Calculated properties

When trigonal ordered Hf0.75Zr0.25Re2 (P3m1, No. 156) is calculated with vdW-DF-C09 (remark: doubtful: it includes the strain energy of another functional's geometry), the HfRe2–ZrRe2 mixing energy (P63/mmc endmembers as reference) is -0.108 meV/atom.